Computed values

When a neutral In-on-Ca antisite in Ca6InO8 [Fm-3m] (30-atom cell) is calculated with MS-B86bl, the density of states within about 0.4 eV of the Fermi energy is 0.394 states/eV per atom.

We ran DFT (PBEsol) on a Fe dopant on an Ag site (Fe<sub>Ag</sub>) in L12 Pt<sub>3</sub>Ag [Pm-3m] (1 in 8) and found that its density of states within about 0.4 eV of the Fermi energy is 0.883 states/eV per atom, its spin polarization P close to the Fermi level is -5.97 %, its M<sub>tot</sub> per cell is 4.045 μ_B and its highest spin moment of any atom is 3.267 μ_B.

We ran r2SCAN+rVV10 on a neutral Ge-on-V antisite in VCoGe [F-43m] (24-atom cell) and found that its M<sub>tot</sub> per cell is 1 μ_B and its highest spin moment of any atom is 0.140 μ_B.

When an In dopant on an Al site (In<sub>Al</sub>) in CuZn<sub>2</sub>AlTe<sub>4</sub> [I-42m] (1 in 5) is calculated with SevenNet-l3i5 (machine-learned potential), the energy of substitution is 0.37 eV.

We ran DFT (PBEsol) on Co<sub>4</sub>IrPtCu<sub>4</sub>Al<sub>6</sub> [Fmm2] and found that its density is 8.896 g/cc, its mean distance to the closest neighbouring atom is 2.457 Å, its length of lattice vector a is 5.718 Å, its lattice parameter b is 8.116 Å, its length of lattice vector c is 16.72 Å and its Pt–neighbour distance averaged over the 12 closest atoms is 2.650 Å.

When a Ti dopant on a Ni site (Ti<sub>Ni</sub>) in NiTa<sub>2</sub>O<sub>6</sub> [P4<sub>2</sub>/mnm] (1 in 4) is calculated with DFT (PBEsol) (remark: doubtful: the moment doesn't fit the electron count, so bands are partly filled on this k-mesh), the M<sub>tot</sub> per cell is 4.856 μ_B and the highest spin moment of any atom is 1.346 μ_B.

We ran PBEsol+DMFT on WMo<sub>2</sub>VS<sub>8</sub> [P3m1] and found that its largest local d moment surviving at long times in the paramagnet is 0.532 μ_B and its largest instantaneous d-shell moment m<sub>inst</sub> is 1.832 μ_B.

When a sheet of Mo2S3Se [Pmc21] (2 layers) is calculated with HSE06+D3, the cleaving energy is 0.38 J/m2.

When a neutral Zn vacancy (next to 2 S and 2 Se) in Zn4SSe2Te [Amm2] (32-atom cell) is calculated with DFT (r2SCAN), the mean radial shift ⟨Δr⟩ of the defect's first neighbours (negative if inward) is 0.021 Å and the maximum host-atom displacement is 0.233 Å.

We ran r2SCAN+rVV10 on V2O3 [Ia-3] (remark: doubtful: it includes the strain energy of another functional's geometry) and found that its E<sub>f</sub> is -2.68 eV per atom. In the lab, V2O3 (R-3c) shows a formation enthalpy of -296 kcal/mol (298 K).

We ran DFT-LDA on a neutral Ca-on-Bi antisite defect (Ca<sub>Bi</sub>) in Ca<sub>5</sub>Si<sub>2</sub>Bi [Fmmm] (32-atom cell) and found that its density of states within about 0.4 eV of the Fermi energy is 0.489 states/eV per atom.

We ran hybrid DFT (HSE06) on the (100) surface of Na2BaSiSe4 [I-42m] (11.1 Å film) and found that its surface formation energy is 0.30 J/m2.